DFT results

Task: estimate the r2SCAN meta-GGA result for In3Ag8 (C2/m, #12) (+1.2% shear strain between [100] and [010]).
Answer: mean distance to the nearest neighbour 2.915 Å, shortest distance from Ag to its first shell of neighbours 2.904 Å and longest distance from Ag to its first shell of neighbours 3.046 Å

Task: estimate the r2SCAN meta-GGA result for ordered Sn0.75Ge0.25 (I-42d, #122) (on the lattice of InSn3).
Answer: mean distance to the nearest neighbour 2.962 Å and mean distance from the Ge site to its 6 nearest neighbours 2.985 Å

Q: What does GGA-PBEsol give for Ca2MnS3 (P-3m1) (on the lattice of Ca2MgS3)?
A: The mean distance to the nearest neighbour is 2.713 Å and the mean distance from the Mn site to its 6 nearest neighbours is 2.629 Å.

Q: What does r2SCAN meta-GGA give for Co2Au2TeO6 (C2/m, #12) (on the lattice of Ag2Co2TeO6)?
A: The mean distance to the nearest neighbour is 1.987 Å and the mean distance from the Au site to its 2 nearest neighbours is 2.074 Å.

Task: estimate the r2SCAN meta-GGA result for W2Zr3 (I4/mmm, #139) (+1.6% uniaxial strain along [001], other dimensions held).
Answer: mean distance to the nearest neighbour 2.859 Å, shortest distance from W to its first shell of neighbours 2.833 Å and longest distance from W to its first shell of neighbours 2.963 Å

Q: What does r2SCAN meta-GGA give for TiTaRu2Ga4 (P4mm) (on the lattice of TiTaRu2Al4)?
A: The mean distance to the nearest neighbour is 2.678 Å and the mean distance from the Ga site to its first shell of neighbours is 2.874 Å.

Q: What does HSE06 hybrid DFT give for Pb3CdSe2Te2 (R3m, #160) (on the lattice of MgPb3Se2Te2)?
A: The mean distance to the nearest neighbour is 3.042 Å and the mean distance from the Cd site to its 6 nearest neighbours is 2.973 Å.

Task: estimate the r2SCAN meta-GGA result for RhCaCl6 (R-3, #148) (+1.12% shear strain between [0001] and [11-20]).
Answer: mean distance to the nearest neighbour 2.378 Å, shortest distance from Rh to its first shell of neighbours 2.323 Å and longest distance from Rh to its first shell of neighbours 2.325 Å